## RhCo4 (R-3m)
DFT-LDA results
magnetic moment per atom: 1.31 Bohr magnetons per atom

## FeNiPt$_{2}$, (100)-oriented film, ca. 9 Å thick
r2SCAN meta-GGA results
magnetic moment per atom: 1.23 Bohr magnetons per atom